[HSE06] rhombohedral PbTi(BO3)2 in R-3, rhombohedral: volume per atom = 11.4 Å³/atom